3-atom Re cluster on a free-standing MoS2 monolayer with 1/16 of the top-layer S atoms removed, unreacted with the surface | r2SCAN+rVV10 (remark: this method missed its lab check; rests on an intact structure that is metastable against reacting with the surface; the flat form isn't level) | energy of the heaped or upright form relative to the flat-lying form: 0.30 eV